ordered MnSe0.5Te0.5 [C222], +2% uniaxial strain along [001]
functional: LDA
net spin moment: 0.0 Bohr magnetons per atom

iron antimonate (FeSbO4) [F222]
functional: PBE+U
net spin moment: 0.0 Bohr magnetons per atom